- amorphous Ga–Ge–Se (27 at.% Ga, 38 at.% Ge and 35 at.% Se): r2SCAN+rVV10 (remark: a learned potential made the glass) density (d) 4.997 g cm⁻³, modulus of elasticity 59.463 GPa, ⟨CN⟩ 3.560, average bond length 2.473 angstrom, energy of formation -0.235 eV atom⁻¹
- amorphous Ta$_{0.62}$Hf$_{0.38}$O$_{x}$: r2SCAN+rVV10 (remark: a learned potential made the glass) density (d) 8.111 g cm⁻³, modulus of elasticity 104.562 GPa, mean cation coordination number 5.914, average bond length 2.020 angstrom, energy of formation -3.255 eV atom⁻¹
- amorphous Si-Sr-O-N (cation ratio Si:Sr = 69:31, N/(N+O) = 0.35): a learned potential mass per unit volume 3.313 g cm⁻³, number of atoms per unit volume 70.962 atoms/nm³, mean cation coordination number 4.907
- amorphous Ge–Si–Se (5 at.% Ge, 15 at.% Si and 80 at.% Se): r2SCAN+rVV10 (remark: a learned potential made the glass) mass per unit volume 3.79 g cm⁻³